compound; space group; case; functional; remark; result
Bi3SbTe6; Cm, #8; -; HISS; doubtful: it includes the strain energy of another functional's geometry; energy of mixing from Sb2Te3 and Bi2Te3 in the P-3m1 structure 0.552 meV/atom
RbVCl6; F-43m, #216; -; PBEsol; -; calculated smallest direct gap 0.790 eV
Ga2TeS; P6_3mc, #186; -; PET-OMat-S+D3(BJ) (machine-learned potential); without LO-TO splitting; highest zone-center phonon frequency 304 cm-1
In3AlP2Sb2; Pmm2, #25; -; r²SCAN; -; volume 28.7 Å³/atom
BaTaP2; R-3m, #166; -; PBEsol; -; elastic Debye temperature 319.1 K
Rb2PbCd2Se4; C2/m, #12; +3% uniaxial strain along [010]; r²SCAN; -; calculated smallest direct gap 2.242 eV
CsSbS2; R3m, #160; -; PBEsol; doubtful; "mean electronic relative permittivity 8.879; long-wavelength refractive index (mean over directions) 2.980"
Al5N2P2Sb; R3m, #160; +2.25% uniaxial strain along [11-20]; PET-OMat-S (machine-learned potential); without LO-TO splitting; highest zone-center phonon frequency 697 cm-1
BaSr2ZrSn2O9; P3m1; -; PBEsol; -; volume 13.8 Å³/atom
InGa2AlSb4; P-42m, #111; +2% biaxial strain in the (001) plane, other dimensions held; HSE06; -; lowest optical phonon at the zone centre (negative if imaginary) 53.46 cm⁻¹
Ag2CdGeTe2Se2; C2, #5; +0.75% biaxial strain in the (100) plane; GW (G0W0 from r2SCAN); -; calculated smallest direct gap 0.589 eV
Al2BP3; Imm2; +0.75% biaxial strain in the (001) plane; MACE-MPA-0 (machine-learned potential); -; volume 17.8 Å³/atom